Calculated properties

Rh4Ga3Ge (R3)
functional: r2SCAN
near-Fermi-level density of states (DOS, window half-width ≈ 0.2 eV): 0.541 states/eV per atom